Computed values

Q: What does DFT (LDA) give for an ultrathin sheet of phosphorus (P)?
A: The calculated maximum bandgap in the neighbourhood of the Fermi energy is 1.724 eV and the calculated energy separation between the highest filled and lowest empty states is 1.724 eV.

Q: What does DFT-HSE06 give for the (010) surface plane of Mg5ZnO6 (Cmmm) (19.0 Å thick film)?
A: The CBM depth below vacuum is 1.51 eV.

Q: What does HSE06@PBE give for an ultrathin sheet of Ga8SeS7 (remark: doubtful)?
A: The ionization potential (IP) is 6.72 eV.

Q: What does PBE+D3 give for a (110)-oriented film of MgZnO2 (around 8 Å thick, {100} surface in the parent cubic setting)?
A: The CBM depth below vacuum is 3.34 eV.

Task: estimate the DFT-PBEsol result for the (110) surface plane of C11b Cr2Al (I4/mmm) (4.1 Å thick film) (remark: doubtful).
Answer: average distance from each atom to its closest neighbor 2.265 angstrom, slab thickness between the outermost nuclei 2.436 angstrom and minimum atomic pair distance r_min 2.079 angstrom

Q: What does DFT-PBEsol give for the (101) surface plane of FeMn (P4/mmm) (11.9 Å thick film) (remark: doubtful)?
A: The calculated bandgap is 0.00 eV.

Task: estimate the DFT (LDA) result for Sc substituting for La in KLaHf2O6 (I-42m) (1 in 4) (remark: doubtful: it includes the strain energy of another functional's geometry).
Answer: ΔE_sub 1.00 eV

Task: estimate the revPBE+U result for a (100)-oriented film of TiNbO4 (~10 Å slab cut parallel to the {110} planes of the tetragonal parent structure).
Answer: N(E) within ~0.2 eV of EF 0.310 states/eV per atom

Task: estimate the PET-OMAD-S+D3(BJ) (machine-learned potential) result for the (11-20) surface plane of Ga2BSbAs2 (P3m1) (7.8 Å thick film).
Answer: surface energy per unit area 1.01 J m⁻²

Task: estimate the LAK result for the (11-20) surface plane of In4GaAs4Sb (R3m) (6.5 Å thick film).
Answer: CBM depth below vacuum 4.41 eV

Task: estimate the DFT-r2SCAN result for the point defect Se_Sb (site 2 of 5) in InGa6As2Sb5 (R3m) (20% Se substitution).
Answer: lattice parameter a 4.314 angstrom, c lattice constant 72.15 angstrom, mean dopant–neighbour distance over the 4 closest atoms 2.558 angstrom and per-atom volume change ΔV/V0 -0.853 %

Task: estimate the DFT (LDA) result for the neutral point defect V_Al (site 5 of 6) in GaAl6P7 (Cm) (supercell size: 42 atoms) (remark: doubtful: the moment doesn't fit the electron count, so bands are partly filled on this k-mesh).
Answer: M_tot per cell 0.561 μB and maximum local spin moment 0.109 μB

Task: estimate the BLYP result for MgZn4SSe4 (R3m) (remark: doubtful: it includes the strain energy of another functional's geometry).
Answer: E_f -0.93 eV per atom

Q: What does PET-OMAD-S (machine-learned potential) give for Na4Br3Cl (Pm-3m)?
A: The volume is 25.2 Å³ per atom.

Q: What does DFT-r2SCAN give for trogtalite (cobalt diselenide)?
A: The N(E) within ~0.4 eV of EF is 0.317 states/eV per atom, the spin polarization around the Fermi energy is 83.34 % and the maximum local spin moment is 1.036 μB.

Q: What does LDA (VWN) give for NdOI (P4/nmm)?
A: The maximum local spin moment is 3.024 μB.